Q: What does r2SCAN give for Cd4Be3Si3O12S [#218]?
A: The closest Be–O contact distance is 1.63 Å, the closest Si–O contact distance is 1.63 Å, the closest Cd–O contact distance is 2.21 Å and the closest Cd–S contact distance is 2.51 Å.

Q: What does r²SCAN+rVV10 give for PbGe3Se4 [#6]?
A: The closest Ge–Se contact distance is 2.50 Å and the closest Pb–Se contact distance is 2.86 Å.

Q: What does r2SCAN give for Zr4InC2P [#187]?
A: The closest Zr–C contact distance is 2.31 Å, the closest Zr–P contact distance is 2.66 Å and the closest Zr–In contact distance is 3.17 Å.

Q: What does r2SCAN give for cesium lithium mercury fluoride (Cs3LiHg2F9) [#164]?
A: The closest Li–F contact distance is 2.15 Å, the closest Hg–F contact distance is 2.21 Å and the closest Cs–F contact distance is 3.10 Å.

Q: What does r2SCAN give for Th2Mn2Ge2C [#12]?
A: The closest Mn–C contact distance is 1.94 Å, the closest Mn–Ge contact distance is 2.51 Å and the closest Th–C contact distance is 2.68 Å.

Q: What does r2SCAN give for TaCoRhGa intermetallic [#216]?
A: The closest Co–Ga contact distance is 2.64 Å, the closest Ta–Co contact distance is 2.64 Å and the closest Ta–Rh contact distance is 2.64 Å.

Q: What does r2SCAN give for Mn3CP [#63]?
A: The closest Mn–C contact distance is 1.92 Å and the closest Mn–P contact distance is 2.33 Å.

Task: estimate the r2SCAN result for rubidium silver cadmium fluoride (RbAg3Cd4F12) [#204].
Answer: closest Cd–F contact distance 2.22 Å, closest Ag–F contact distance 2.38 Å and closest Rb–F contact distance 3.00 Å

Q: What does r2SCAN give for Y4PtAsSe2 [P2/m]?
A: The closest Y–Pt contact distance is 2.81 Å, the closest Y–As contact distance is 2.86 Å and the closest Y–Se contact distance is 2.94 Å.

Q: What does r²SCAN+rVV10 give for FrCaPS4 [#11]?
A: The closest P–S contact distance is 2.03 Å, the closest Ca–S contact distance is 2.82 Å and the closest Fr–S contact distance is 3.48 Å.

Q: What does r2SCAN give for lanthanum manganese platinum phosphide (La2MnPt7P3) [#119]?
A: The closest Pt–P contact distance is 2.36 Å, the closest Mn–Pt contact distance is 2.81 Å, the shortest Pt–Pt bond length is 2.81 Å and the closest La–P contact distance is 3.10 Å.

Task: estimate the r2SCAN result for Li2PbTeO6 [Pnn2].
Answer: closest Te–O contact distance 1.92 Å, closest Li–O contact distance 1.96 Å and closest Pb–O contact distance 2.14 Å

Q: What does r²SCAN+U give for manganese gallium niobium oxide (MnGaNbO6) [#102]?
A: The closest Mn–O contact distance is 1.89 Å, the closest Ga–O contact distance is 1.95 Å and the closest Nb–O contact distance is 1.97 Å.

Task: estimate the r2SCAN result for Ta5WMn4 intermetallic [#123].
Answer: closest Ta–Mn contact distance 2.65 Å and closest Ta–W contact distance 2.76 Å

Task: estimate the r2SCAN result for Mg3Hf2ZrN6 [C2/m].
Answer: closest Hf–N contact distance 2.20 Å, closest Zr–N contact distance 2.22 Å and closest Mg–N contact distance 2.27 Å

Q: What does r2SCAN give for nickel platinum boride (Ni2Pt5B4) [#12]?
A: The closest Ni–B contact distance is 2.05 Å and the closest Pt–B contact distance is 2.13 Å.

Task: estimate the r²SCAN+rVV10 result for C16H16N2O4Zn [#13].
Answer: closest H–C contact distance 1.08 Å, closest C–O contact distance 1.24 Å, shortest C–C bond length 1.34 Å, closest N–C contact distance 1.34 Å and closest Zn–O contact distance 1.93 Å

Task: estimate the r2SCAN result for HfTi2Zn3 [P4/mmm].
Answer: closest Ti–Zn contact distance 2.70 Å and closest Hf–Zn contact distance 2.84 Å

Q: What does r²SCAN+rVV10 give for silver lead copper bromide (Ag2PbCuBr6) [#1]?
A: The closest Cu–Br contact distance is 2.47 Å, the closest Ag–Br contact distance is 2.71 Å and the closest Pb–Br contact distance is 2.94 Å.

Q: What does r2SCAN give for Sr2Pd6GeSb [#12]?
A: The closest Pd–Ge contact distance is 2.47 Å, the closest Pd–Sb contact distance is 2.63 Å and the closest Sr–Pd contact distance is 3.17 Å.

Q: What does r2SCAN give for Ti5Ta4Nb intermetallic [#12]?
A: The closest Ta–Nb contact distance is 2.78 Å, the shortest Ta–Ta bond length is 2.81 Å, the shortest Ti–Ti bond length is 2.81 Å, the closest Ti–Nb contact distance is 2.84 Å and the closest Ti–Ta contact distance is 2.85 Å.

Task: estimate the r²SCAN+rVV10 result for potassium protactinium uranium sulfide (K3PaU3S8) [#166].
Answer: closest Pa–S contact distance 2.75 Å, closest U–S contact distance 2.82 Å and closest K–S contact distance 3.18 Å

Q: What does r²SCAN+U give for NiScGaO4 [Imma]?
A: The closest Ga–O contact distance is 1.87 Å, the closest Ni–O contact distance is 2.08 Å and the closest Sc–O contact distance is 2.09 Å.

Q: What does r²SCAN+rVV10 give for Na4Ra3P4 [Immm]?
A: The shortest P–P bond length is 2.29 Å, the closest Na–P contact distance is 2.92 Å and the closest Ra–P contact distance is 3.38 Å.

Task: estimate the r²SCAN+rVV10 result for Bi5O7F [#12].
Answer: closest Bi–O contact distance 2.09 Å and closest Bi–F contact distance 2.83 Å

Q: What does r2SCAN give for YCuSc4S8 [R3m]?
A: The closest Cu–S contact distance is 2.36 Å, the closest Sc–S contact distance is 2.44 Å and the closest Y–S contact distance is 2.68 Å.

Q: What does r2SCAN give for Ti2Pt2Cu2ZnAl [P-4m2]?
A: The closest Pt–Al contact distance is 2.61 Å, the closest Ti–Pt contact distance is 2.61 Å, the closest Cu–Zn contact distance is 2.62 Å and the closest Ti–Cu contact distance is 2.62 Å.

Q: What does r2SCAN give for K3La(BO3)2 [#58]?
A: The closest B–O contact distance is 1.38 Å, the closest La–O contact distance is 2.39 Å and the closest K–O contact distance is 2.74 Å.

Task: estimate the r2SCAN result for neodymium molybdenum carbide (Nd2MoC2) [#136].
Answer: closest Mo–C contact distance 2.07 Å and closest Nd–C contact distance 2.50 Å

Q: What does r²SCAN+rVV10 give for Sr5Te4Se [#139]?
A: The closest Sr–Se contact distance is 3.15 Å and the closest Sr–Te contact distance is 3.26 Å.

Q: What does r²SCAN+U+rVV10 give for RbMnAsCl6 [#149]?
A: The closest As–Cl contact distance is 2.50 Å, the closest Mn–Cl contact distance is 2.53 Å and the closest Rb–Cl contact distance is 3.23 Å.

Q: What does r2SCAN give for Ca2YScSe4 [P2/m]?
A: The closest Sc–Se contact distance is 2.81 Å, the closest Y–Se contact distance is 2.87 Å and the closest Ca–Se contact distance is 2.89 Å.